First-principles data

| formula | space group | case | theory | remark | result |
|---|---|---|---|---|---|
| silanol-terminated SiO₂(101) in the α-cristobalite structure, α_OH = 4.9 OH/nm² (single silanols only) | - | reaction O-WCl4* + BH3 → O-WHCl3* + BH2Cl (ligand swap with a co-reactant; following O-H* + WCl5 → O-WCl4* + HCl; the grafted W is bonded to one O and one OH of the surface), surface supercell of 1.63 nm² | r2SCAN+rVV10 | not checked against measurements | E_ads of the unreacted molecule (negative = bound) -0.98 eV; energy change on going from the separated reactants to the separated products 0.15 eV; energy change from the separated reactants to the separated products, at the energetically preferred site found 0.07 eV; energy change from separated reactants to products still adsorbed on the surface -0.67 eV; energy cost of desorbing the gaseous product from the surface 0.82 eV |
| migration of the complex of substitutional Mn and a vacancy on Ni sites along the Σ3 (111) symmetric tilt grain boundary about [11̄0] in CsCl-structured NiAl | - | - | RPBE | not checked against measurements | segregation energy of the defect from the NiAl lattice interior (negative = trapped at the boundary) -0.38 eV |
| the reaction TiCpCl3* → TiCpCl2* + Cl* on Si-terminated C54-TiSi2(111) precovered with 3.7 N(CH3)2 per nm² | - | 1.36 nm² cell | rev-vdW-DF2 | this method missed its lab check on clean surfaces' barriers; the layer rearranges into a higher form than its reference, and a lower one may exist; it binds differently on the clean surface | transition-state energy relative to that on the clean surface, both referenced to the gas phase 0.84 eV |
| bond cleavage in CH₃OH* to yield CH₂OH* and H* on Mo(110) with an acetylacetonate adlayer of 2.3 ligands nm⁻² | - | 1.75 nm² cell, acac: acetylacetonate | rev-vdW-DF2 | this method missed its lab check on clean surfaces' barriers; the layer has a lower arrangement that the search missed; the barrier may be too high, as the path starts above the reactants' lowest state; any barrier to entering the layer is left out | apparent activation barrier, referenced to the gas-phase reactant 0.26 eV |
| inward migration of C at Al-terminated γ-TiAl(110) | - | indices of the four-atom cell, 1.5 C atoms/nm², from its most stable site up to 2.15 Å deep to that 2.15 to 5 Å deep | BEEF-vdW + harmonic transition-state theory on rescaled rev-vdW-DF2 geometries and vibrations | not checked against measurements; a whole plane shifted sideways, so it may depend on the slab's size | rate constant at 200 °C expressed as log₁₀(k/s⁻¹) -13.1; rate constant at 300 °C expressed as log₁₀(k/s⁻¹) -8.5; rate constant at 400 °C expressed as log₁₀(k/s⁻¹) -5.2 |
| parallel-plate capacitor of wurtzite-type Ga₀.₆₇Sc₀.₃₃N(0001) with both Ir(111) plates grounded | - | single-domain ordered alloy film of 8 cation planes, less abundant cation in zigzag chains, atomically sharp contacts to fcc iridium strained to the film, first plane at the interface P points away from | r2SCAN+rVV10 | not checked against measurements | PDOS of cation plane 1 at the Fermi level 0.056 per eV per cation; PDOS of cation plane 2 at the Fermi level 0.0049 per eV per cation; PDOS of cation plane 3 at the Fermi level 0.00069 per eV per cation; PDOS of cation plane 4 at the Fermi level 0.00013 per eV per cation; PDOS of cation plane 5 at the Fermi level 0.00032 per eV per cation; PDOS of cation plane 6 at the Fermi level 0.0021 per eV per cation |
| clean (101̄0) surface of AlN | - | Si atom (in C6H16NSi; bonded to 2 H and N, and to N of the surface) of reacted SiH3(NiPr2) (split into C6H16NSi (on Al and N) and H (on Al)), adsorbed at an areal density of 1.08/nm² | r2SCAN ΔSCF on r2SCAN+rVV10 geometries | its lab check passed, but had no case like this; other products may be lower | Si 2p3/2 binding energy (referenced to the vacuum level of the adsorbate-free surface, calibrated to one measured line) 106.47 eV |
| silver | Fm3̄m, #225 | interstitial C atom (Cᵢ), C at its preferred site, with 6 Ag in its coordination shell | DFT-r2SCAN | - | C LVM energy (lowest of 3 modes, fixed host) 52 meV; intermediate ħω of the three localized C modes in a rigid host lattice 52 meV; vibrational quantum hν of C in a rigid host (stiffest of three modes) 52 meV |
| wurtzite zinc oxide | P6₃mc, #186 | complex formed by Zn-site In and O-site N (In_{Zn}–N_{O}), lowest formation energy configuration for each q | DFT-HSE06 | not checked against measurements | lowest principal value of the force dipole tensor at defect charge q = +1, Fermi level at the top of the valence band (positive when it dilates the crystal) 5.6 eV; P_2 (principal elastic dipole components ordered P_1 ≤ P_2 ≤ P_3, positive = expansive), q = +1, E_F = E_VBM 10.4 eV; largest principal value of the elastic dipole tensor in charge state +1 with the Fermi level at the VBM (positive for lattice expansion) 10.9 eV |
| diamond-cubic germanium | - | substitutional W dopant (W_{Ge}), at the measured lattice, charge 0, spin 1, about Td symmetry, nucleus: Ge with 4 Ge at 2.45 Å, 4.03 Å from the atom with the most spin, mean of 12 alike | DD-PBE0 on HSE06 geometries | the isotropic part lacks core polarization | ⁷³Ge isotropic HF parameter a -8.13 MHz; anisotropic ⁷³Ge hyperfine coupling constant b (A∥ = a + 2b) -0.43 MHz |
| polar orthorhombic (Pca21) Hf0.5Zr0.5O2 with Sr on 6.25% of the cation sites and compensating vacancies on 3.12% of the O sites | - | (001) film at +2% biaxial strain, one quasi-random Hf15Zr15Sr2O62 cell, single domain, axis 1 the long one and 3 along the polarization as counted from fluorite | DFT-PBEsol | not checked against measurements | effective d33 of a film clamped by its substrate, along the film normal -6.20 pm/V |
| hydroxylated α-Al₂O₃(0001) surface with 15.3 bridging OH groups per nm² | - | C atom (in a molecule with no bond to the surface; bonded to O and Ru; one of 3 alike) of intact adsorbed tricarbonyl(1,3-cyclohexadiene)ruthenium, adsorbed at an areal density of 0.73/nm² | r2SCAN ΔSCF on r2SCAN+rVV10 geometries | not checked against measurements; less sure, as electrons probably drifted into a level that the hole pulls down | core-level C 1s binding-energy shift (relative to C bonded to O and Ru in gaseous Ru(chd)(CO)3) -0.91 eV; final-state (screening) part of the C 1s shift (relative to C bonded to O and Ru in gaseous Ru(chd)(CO)3) -0.79 eV |